First-principles data

Task: estimate the GGA-PBE result for HfGe3O8 (I4/mmm).
Answer: average volume per atom 9.9 A^3/atom